Simulation summary

Crystal	Space group	Case	Functional	Second-order elastic constant C13 [GPa]	Second-order elastic constant C33 [GPa]	Second-order elastic constant C44 [GPa]	Poisson's ratio (Voigt–Reuss–Hill average)	Polycrystalline longitudinal sound velocity [km s⁻¹]	vt (polycrystal) [km s⁻¹]
TaSiC2	R3m	on the lattice of TiSiC2	DFT (PBEsol)	157.5	450.1	49.80	0.338	6.702	3.320
Ni2CN	P4/mmm	-	vdW-DF-C09	228.5	369.4	66.13	0.379	7.413	3.271
HfNbC2	P4/mmm	-	vdW-DF	107.8	562.4	173.0	0.202	7.125	4.356
Ti2Pt2SiGe	P-4m2	-	DFT (r2SCAN)	140.9	238.0	94.24	0.317	5.343	2.767